Calculated properties

Hg2Zn2S3Se (#156) (+2.4% biaxial strain in the (11-20) plane) was studied in PBE, where its strain normal to the (11-20) plane equals -2.235 %.

GeSiO4 (#4) (+0.75% biaxial strain in the (001) plane) was studied in PBEsol, where its calculated smallest direct gap equals 3.938 eV.